First-principles data

Within MACE-MPA-0 (machine-learned potential), a neutral nickel vacancy in Sc4Pd2NiZn (R-3m, #166) (relative to the pure elements, supercell of 32 atoms) is found to have a formation energy of 1.33 eV.
A neutral chlorine vacancy in LiAgCl2 (P-4m2, #115) (32-atom supercell) was studied in DFT-r2SCAN, where its computed highest occupied to lowest unoccupied eigenvalue gap equals 0.665 eV.
Rhenium incorporated on the tungsten sublattice in LuWO4 (P2/c, #13) (1 in every 4 substituted) was studied in rMS-RPBEl, where its DOS within ~0.4 eV of E_F equals 0.214 states/eV per atom, its spin polarisation in the vicinity of the Fermi level equals -52.86 %, its total magnetic moment per cell equals 1 μB and its largest local magnetic moment (spin contribution) equals 2.203 μB.
Ba8ZnHg3O12 (P1) was studied in DFT-r2SCAN, where its energy of mixing ΔE_mix (reference states: Ba2ZnO3 and Ba2HgO3, both in space group C2/c) equals 5.534 meV per atom.